N2SeS2O2 [C2/c] by r2SCAN+D4 => D_calc 2.71 g/cm3, formation energy with respect to competing phases 361 meV/atom
MnFeO4H2 [Fdd2, #43] by r2SCAN => max. atomic moment 3.77 μB, magnetic polarization J 0.18 T, energy of the lowest non-ferromagnetic order relative to the ferromagnetic state -191 meV per magnetic atom